Calculated properties

We ran DFT (PBEsol) on SrAl2ZrO6 (R32) (at 8 GPa) and found that its relative volume change is -3.857 %.

We ran DFT (PBE) on MoGeSi (I4mm) (+4.5% uniaxial strain along [110]) and found that its elastic strain energy is 30.15 meV atom⁻¹ and its σ_uniaxial (tensile > 0) is 14.33 GPa.